Computed values

CsK2TlCl4 (space group P2/m), (010) biaxial strain, ε∥ = +1.5%, ε⊥ = 0
functional: HSE06
onset of strong absorption (10 per μm): 5.319 eV
reflectance at 589 nm: 6.593 %
refractive index at 589 nm: 1.691
extinction coefficient at 589 nm: 0.000
refractive index at 193 nm: 1.965
extinction coefficient at 193 nm: 0.875

C6F4I2 (space group P21/c)
functional: rVV10
calculated smallest direct gap: 2.578 eV

Ti8Ge (space group I4/mmm), +2% uniaxial strain along [110]
functional: MACE-MPA-0 (machine-learned potential)
remark: doubtful: it relaxed to a cell whose proportions differ from the given one's by over 8%
energy relative to the unstrained cell: 1.447 meV/atom
uniaxial stress, positive in tension: 1.445 GPa

CTe2 (space group P42/mnm)
functional: HLE16
remark: doubtful
hole mass (harmonic mean over directions): 1.285 m_e

Hg8Ge (space group I4/mmm)
functional: PBEsol
remark: without LO-TO splitting
highest zone-center phonon: 86 cm-1

Sr2GeO4 (space group Ama2)
functional: LDA
electron effective mass: 0.37 m_e

Cu2HfZr2S8 (space group C2/m)
functional: PET-OMat-S (machine-learned potential)
volume: 20.5 Å³/atom

LaCo4B (space group P6/mmm), ISPIN = 1
functional: HSE06
calculated band gap: 0.00 eV

Nb6Mo (space group R-3)
functional: PBEsol
volume: 17.1 Å³/atom

In3N2Sb (space group P31m), uniaxial strain ∥ [0001]: +1%
functional: PBEsol
density of states within about 0.4 eV of the Fermi level: 0.231 states/eV per atom
energy relative to the unstrained cell: 0.697 meV/atom
uniaxial stress, positive in tension: 1.089 GPa

Ta3SnC4 (space group Pm)
functional: HSE06
remark: doubtful: it includes the strain energy of another functional's geometry
formation energy: 0.54 eV/atom

AlSF (space group P-1)
functional: rev-vdW-DF2
volume: 17.0 Å³/atom

BeSn2ZnTe4 (space group C2/m)
functional: PBEsol
formation energy: -0.13 eV/atom

C6H10INO2 (space group P-1), at 8 GPa
functional: HSE06+D3(BJ)
calculated smallest direct gap: 5.038 eV
hole mass (harmonic mean over directions): 1.758 m_e

V3Co (space group Pm-3n), +3% uniaxial strain along [110]
functional: r²SCAN
density: 7.063 g/cm³
mean distance to the nearest neighbour: 2.376 Å
shortest distance from V to its first shell of neighbours: 2.298 Å
longest distance from V to its first shell of neighbours: 2.880 Å
mean transverse strain: -0.840 %

Cu2CdGeSe2Te2 (space group Fmm2)
functional: PBEsol
density of states within about 0.2 eV of the Fermi level: 0.069 states/eV per atom